First-principles data

1. Al₅Cl₉ (aluminum chloride) in R3̄c, P = 6 GPa: PET-OMat-S (machine-learned potential) average volume per atom 21 A^3/atom
2. rocksalt GeC: LDA ΔHf 1.2 eV atom⁻¹
3. SrEuAl8 in Cmmm: PBE ΔHf -0.3 eV atom⁻¹
4. scheelite-type NaO₄I in I4₁/a, +1.5% biaxial strain parallel to (001): PBE out-of-plane strain normal to (001) -1.338 %
5. intermetallic ZrIr₄Ga in F4̄3m: PET-OMat-S (machine-learned potential) G_VRH 38.67 GPa, Hill-averaged Young's modulus 109.6 GPa, single-crystal elastic constant C11 260.9 GPa, single-crystal elastic constant C12 199.1 GPa, single-crystal elastic constant C44 44.92 GPa
6. NbSiC₂ in P6₃mc: LDA lowest optical phonon frequency at Γ (imaginary shown as negative) 67.55 cm^-1
7. CuNi2O4 in Fd-3m, -0.8% biaxial strain in the (001) plane: PBEsol (remark: doubtful) out-of-plane strain normal to (001) 1.317 %
8. VW2N3 in P-6m2: rSCAN D(E) averaged from about 0.2 eV below to about 0.2 eV above EF 0.477 states/eV per atom